Calculations on purple plague (Al2Au) ([001] axis strained uniaxially by -1.5%) with PBEsol+SOC yield a calculated bandgap of 0.0 eV. Measurements on unstrained Al2Au (Fm-3m) find a band gap of 0 eV (a metal, no gap).
With CHGNet 0.3.0 (machine-learned potential), we obtain for SnO2 (space group P4_2/nmc) (remark: without LO-TO splitting) a highest Γ-point phonon frequency of 595 cm^-1. Measurements on SnO2 (rutile, P42/mnm) find a highest zone-centre phonon of 776 cm⁻¹ (B2g Raman).
With HSEsol, we obtain for Cd2SeTe (space group R3m) (on the lattice of Hg2SeTe) a calculated bandgap of 0.8 eV.
Calculations on CaSnZr2O6 (space group P4/mmm) with HSE06@PBE yield a calculated smallest direct gap of 3.984 eV.